Computed values

Compound	Space group	Method	Crystal density [g cm⁻³]	Decomposition energy ΔEd (compound minus competing phases) [meV/atom]	Cohesive energy [eV/atom]	Total DOS at the Fermi energy [per eV per atom]
LuPd2Sn	Fm-3m	r2SCAN meta-GGA	11.36	-42	4.84	0.40